| Crystal | Case | Method | Remark | TS energy shift, covered minus clean surface, gas-referenced [eV] |
|---|---|---|---|---|
| reaction MoH2Cp2* → MoH2(Cp)* + (Cp)* on Mo(321) precovered with 1.8 (Cp) per nm² | lateral cell area: 1.67 nm² | optB88-vdW//rev-vdW-DF2 | the same calculation in rev-vdW-DF2 missed its lab check on clean surfaces' barriers; the barrier may be far too high, as the path may not begin at the reactant's lowest pose | 1.65 |
| RhCl3* → RhCl2* + Cl* on Rh(111) precovered with 7.9 NH/nm² | periodic surface cell of 1.01 square nanometres | optB88-vdW//rev-vdW-DF2 | the same calculation in rev-vdW-DF2 missed its lab check on clean surfaces' barriers; the layer rearranges into a higher form than its reference, and a lower one may exist; the clean surface's value is doubtful | 1.02 |